First-principles data

transition-state theory on rev-vdW-DF2//r2SCAN+rVV10 run on α-cristobalite SiO2(101) with 4.9 single silanols per nm², reaction O-Hf(NEtMe)3* + HCOOH → O-Hf(NEtMe)2(O2CH)* + HNEtMe (co-reactant's ligand exchange; following O-H* + Hf(NEtMe)4 → O-Hf(NEtMe)3* + HNEtMe; the grafted Hf is bonded to one O and one OH of the surface), 1.63 nm² cell (remark: r2SCAN+rVV10 missed its lab check on barriers; a higher saddle may lie on the way; a lower path may exist; the saddle may be that of another motion) finished: log10 k (s⁻¹) for barrier crossing from the adsorbed state, 300 °C = 8.0, log10 k (s⁻¹) for barrier crossing from the adsorbed state, 400 °C = 8.6
HSE06 ΔSCF on r2SCAN geometries run on amorphous InGaZnO4 of low density (5.24 g/cm³), In atom (neighbours O at 2.10, 2.12, 2.15, 2.23, 2.29 and 2.38 Å; nearest metal Zn at 3.14 Å), defect-free, quenched sample 5 (remark: not checked against measurements; a learned potential made the glass) finished: EB(In 3d) − ⟨EB(In 3d, defect-free film)⟩ = -0.09 eV
r2SCAN+rVV10//rev-vdW-DF2 run on surface reaction SiH4_ads → SiH3_ads + H_ads on Mo(110) with 8.0 × 10¹⁴ cm⁻² of preadsorbed O, 1.12 nm² cell (remark: not checked against measurements; the layer rearranges into a higher form than its reference, and a lower one may exist; an adsorbed state may be short-lived; it may split as it lands) finished: reaction energy E_rxn, non-interacting separate adsorbates = 0.29 eV
transition-state theory on optB88-vdW//r2SCAN+rVV10 run on H/4H-SiC(0001) (one H on every first-layer Si), (dimethylamino)trimethylsilane adsorbed, 0.98 nm² cell, gas at 10 Pa (remark: not checked against measurements; on the hexagonally stacked one of this polytype's two terraces) finished: log10 θ_mol,eq (fractional, non-reactive) at 250 °C = -7.6
r2SCAN+rVV10 run on bare Ru(0001) surface, tetrakis(ethylmethylamido)hafnium adsorbed on a full inhibitor layer of butylphosphonic acid (bound by BuPO3H2 → PC4H10O3* + ½ H2; 5.7 per nm²), less one molecule per cell,, 1.57 nm² cell (remark: the reference layer relaxed to a lower form) finished: shortest H···H distance between the molecule and an inhibitor = 2.23 Å, z-position of the precursor Hf relative to the top heavy atom of the undisturbed layer = 3.1 Å, total Bader charge of the adsorbed molecule = 0.02 e
HSE06-D3(BJ)//r2SCAN+rVV10 run on Si(100)-(2×1), with one H on each dimer atom, reaction Si-H* + HfCp2Me2 → Si-Hf(C5H5)2Me* + CH4 (HfCp2Me2 = bis(cyclopentadienyl)dimethylhafnium), 1.18 nm² cell (remark: r2SCAN+rVV10 missed its lab check on barriers) finished: surface reaction barrier starting from the adsorbed state = 0.87 eV, transition-state level, with the zero of energy at the separated reactants = 0.18 eV
GGA-PBEsol run on 6-atom bismuth nucleus on the clean monoclinic HfO2(-111) surface, lowest form found, unreacted with the surface (remark: the same calculation in r2SCAN+rVV10 missed its lab check) finished: binding energy per atom relative to isolated adatoms (positive = bound) = 1.49 eV, dissociation energy for loss of one atom as an isolated adatom = 1.76 eV, average binding energy per atom of the supported cluster, free-atom reference (positive = bound) = 2.53 eV, fragmentation energy into adsorbed clusters of 4 and 2 atoms = 0.71 eV, fragmentation energy into adsorbed clusters of 3 and 3 atoms = 1.17 eV
r2SCAN+rVV10 run on F-terminated β-Ga2O3(010) (11.6 F/nm²), reaction Ga* + 3 F* + 2 CH3CN(g) → Ga vacancy + GaF3(CH3CN)2(g) at a top Ga atom (originally bonded to 3 F and 2 O), 1.37 nm² cell (remark: not checked against measurements; the surface is metastable, as it has a lower form) finished: overall reaction energy per removed atom = 3.25 eV
LAK on r2SCAN geometries run on amorphous 5:1:6 indium-gallium-zinc oxide, O atom (bonded to 2 In and 2 Zn at 2.01 to 2.22 Å), defect-free, quenched sample 1 (remark: such values missed their lab check; a learned potential made the glass) finished: oxygen-17 quadrupolar coupling C_Q = 1.87 MHz